Computed values

ordered PdGa$_{0.25}$Al$_{0.75}$ [R3, no. 146] | DFT (r2SCAN) | lattice constant a 6.891 Å | lattice constant c 8.437 Å
monoclinic barium bismuth oxide [C2/m, no. 12], molybdenum dopant on a bismuth site (Mo$_{Bi}$) (site 1 of 2), 1 in 6 | DFT (r2SCAN) (remark: doubtful: it includes the strain energy of another functional's geometry) | substitution energy -4.62 eV